[DFT (r2SCAN)] V2WAl [P4/mmm, #123]: ε2 at 3 eV excluding the intraband (Drude) term = 18, ε2 at 5 eV excluding the intraband (Drude) term = 13
[DFT (r2SCAN)] Sc2GaSi [Amm2, #38]: ε2 at 3 eV excluding the intraband (Drude) term = 12, ε2 at 5 eV excluding the intraband (Drude) term = 11
[DFT (r2SCAN)] LaAuGa [Pnma, #62]: ε2 at 0.5 eV excluding the intraband (Drude) term = 30, ε2 at 0.75 eV excluding the intraband (Drude) term = 36, ε2 at 1 eV excluding the intraband (Drude) term = 34, ε2 at 1.25 eV excluding the intraband (Drude) term = 29, ε2 at 1.5 eV excluding the intraband (Drude) term = 21, ε2 at 2 eV excluding the intraband (Drude) term = 18
[DFT (r2SCAN)] Sc3Zr3TaN8 [R-3m, #166]: ε2 at 3 eV excluding the intraband (Drude) term = 7.1, ε2 at 5 eV excluding the intraband (Drude) term = 4.5
[DFT (r2SCAN)] SrLa3Ni8 [R3m]: ε2 at 0.5 eV excluding the intraband (Drude) term = 38, ε2 at 0.75 eV excluding the intraband (Drude) term = 49, ε2 at 1 eV excluding the intraband (Drude) term = 61, ε2 at 1.25 eV excluding the intraband (Drude) term = 46, ε2 at 1.5 eV excluding the intraband (Drude) term = 31, ε2 at 2 eV excluding the intraband (Drude) term = 20
[DFT (r2SCAN)] Pt4Cu2In2B [I4/mmm]: ε2 at 3 eV excluding the intraband (Drude) term = 10, ε2 at 5 eV excluding the intraband (Drude) term = 8.5
[DFT (r2SCAN)] Y2Cu4Ga3Al [P-4m2, #115]: ε2 at 0.5 eV excluding the intraband (Drude) term = 56, ε2 at 0.75 eV excluding the intraband (Drude) term = 35, ε2 at 1 eV excluding the intraband (Drude) term = 24, ε2 at 1.25 eV excluding the intraband (Drude) term = 21, ε2 at 1.5 eV excluding the intraband (Drude) term = 18, ε2 at 2 eV excluding the intraband (Drude) term = 7.3
[DFT (r2SCAN)] Ca2Zn3Si [Fmmm, #69]: ε2 at 0.5 eV excluding the intraband (Drude) term = 39, ε2 at 0.75 eV excluding the intraband (Drude) term = 47, ε2 at 1 eV excluding the intraband (Drude) term = 34, ε2 at 1.25 eV excluding the intraband (Drude) term = 28, ε2 at 1.5 eV excluding the intraband (Drude) term = 24, ε2 at 2 eV excluding the intraband (Drude) term = 17
[DFT (r2SCAN)] Th3SnC [Cmcm, #63]: ε2 at 3 eV excluding the intraband (Drude) term = 13, ε2 at 5 eV excluding the intraband (Drude) term = 6.6
[DFT (r2SCAN)] ZrTi5C6 [C2/m]: ε2 at 3 eV excluding the intraband (Drude) term = 16, ε2 at 5 eV excluding the intraband (Drude) term = 11
[DFT (r2SCAN)] EuRuRhGe2 [I-4m2, #119]: ε2 at 0.5 eV excluding the intraband (Drude) term = 47, ε2 at 0.75 eV excluding the intraband (Drude) term = 28, ε2 at 1 eV excluding the intraband (Drude) term = 18, ε2 at 1.25 eV excluding the intraband (Drude) term = 19, ε2 at 1.5 eV excluding the intraband (Drude) term = 19, ε2 at 2 eV excluding the intraband (Drude) term = 16
[DFT (r2SCAN)] Hf2MoZn [P4/mmm]: ε2 at 0.5 eV excluding the intraband (Drude) term = 72, ε2 at 0.75 eV excluding the intraband (Drude) term = 39, ε2 at 1 eV excluding the intraband (Drude) term = 23, ε2 at 1.25 eV excluding the intraband (Drude) term = 21, ε2 at 1.5 eV excluding the intraband (Drude) term = 19, ε2 at 2 eV excluding the intraband (Drude) term = 17
[r2SCAN+rVV10] La4Sb2AsN2 [C2/m, #12]: ε2 at 3 eV excluding the intraband (Drude) term = 8.2, ε2 at 5 eV excluding the intraband (Drude) term = 7.7
[DFT (r2SCAN)] kotulskite (PdTe) [P63/mmc]: ε2 at 0.5 eV excluding the intraband (Drude) term = 124, ε2 at 0.75 eV excluding the intraband (Drude) term = 55, ε2 at 1 eV excluding the intraband (Drude) term = 34, ε2 at 1.25 eV excluding the intraband (Drude) term = 20, ε2 at 1.5 eV excluding the intraband (Drude) term = 16, ε2 at 2 eV excluding the intraband (Drude) term = 13
[DFT (r2SCAN)] TiV2B6 [P6/mmm]: ε2 at 3 eV excluding the intraband (Drude) term = 15, ε2 at 5 eV excluding the intraband (Drude) term = 9.1
[DFT (r2SCAN)] YPd2Bi [Pmmn, #59]: ε2 at 0.5 eV excluding the intraband (Drude) term = 37, ε2 at 0.75 eV excluding the intraband (Drude) term = 39, ε2 at 1 eV excluding the intraband (Drude) term = 36, ε2 at 1.25 eV excluding the intraband (Drude) term = 36, ε2 at 1.5 eV excluding the intraband (Drude) term = 32, ε2 at 2 eV excluding the intraband (Drude) term = 17
[DFT (r2SCAN)] CaPd2Ga [P63/mmc]: ε2 at 3 eV excluding the intraband (Drude) term = 5.5, ε2 at 5 eV excluding the intraband (Drude) term = 4.2
[r2SCAN+rVV10] PtTi2Se6 [C2/m, #12]: ε2 at 0.5 eV excluding the intraband (Drude) term = 9.1, ε2 at 0.75 eV excluding the intraband (Drude) term = 16, ε2 at 1 eV excluding the intraband (Drude) term = 16, ε2 at 1.25 eV excluding the intraband (Drude) term = 12, ε2 at 1.5 eV excluding the intraband (Drude) term = 9.9, ε2 at 2 eV excluding the intraband (Drude) term = 9.4
[DFT (r2SCAN)] Y4PdPt2 [R-3m, #166]: ε2 at 0.5 eV excluding the intraband (Drude) term = 69, ε2 at 0.75 eV excluding the intraband (Drude) term = 41, ε2 at 1 eV excluding the intraband (Drude) term = 29, ε2 at 1.25 eV excluding the intraband (Drude) term = 19, ε2 at 1.5 eV excluding the intraband (Drude) term = 16, ε2 at 2 eV excluding the intraband (Drude) term = 8.1
[DFT (r2SCAN)] Ni5Zn [Cmmm]: ε2 at 3 eV excluding the intraband (Drude) term = 10, ε2 at 5 eV excluding the intraband (Drude) term = 7.0
[DFT (r2SCAN)] La2RuIn [Amm2, #38]: ε2 at 0.5 eV excluding the intraband (Drude) term = 39, ε2 at 0.75 eV excluding the intraband (Drude) term = 51, ε2 at 1 eV excluding the intraband (Drude) term = 35, ε2 at 1.25 eV excluding the intraband (Drude) term = 28, ε2 at 1.5 eV excluding the intraband (Drude) term = 24, ε2 at 2 eV excluding the intraband (Drude) term = 24
[DFT (r2SCAN)] Ba2PdAuAl4 [Amm2]: ε2 at 3 eV excluding the intraband (Drude) term = 9.1, ε2 at 5 eV excluding the intraband (Drude) term = 5.3
[DFT (r2SCAN)] Pt7Zn12 [Pbam]: ε2 at 0.5 eV excluding the intraband (Drude) term = 65, ε2 at 0.75 eV excluding the intraband (Drude) term = 44, ε2 at 1 eV excluding the intraband (Drude) term = 23, ε2 at 1.25 eV excluding the intraband (Drude) term = 20, ε2 at 1.5 eV excluding the intraband (Drude) term = 13, ε2 at 2 eV excluding the intraband (Drude) term = 8.9
[DFT (r2SCAN)] SrPt2GaSn [P21/m]: ε2 at 0.5 eV excluding the intraband (Drude) term = 66, ε2 at 0.75 eV excluding the intraband (Drude) term = 52, ε2 at 1 eV excluding the intraband (Drude) term = 32, ε2 at 1.25 eV excluding the intraband (Drude) term = 26, ε2 at 1.5 eV excluding the intraband (Drude) term = 21, ε2 at 2 eV excluding the intraband (Drude) term = 15